First-principles data

formula; system; functional; remark; solute energy relative to that at its most favourable site in bulk Mo (negative values indicate a segregation tendency) [eV]
oxygen as an interstitial impurity at the asymmetric 35.4° Σ27 boundary (1 -4 1)∥(-11 -4 5) of bcc molybdenum; ML-potential energy ranking 74 of 87 (1 = lowest energy), solute loading 0.79 atoms per nm²; r²SCAN; not checked against measurements; -0.31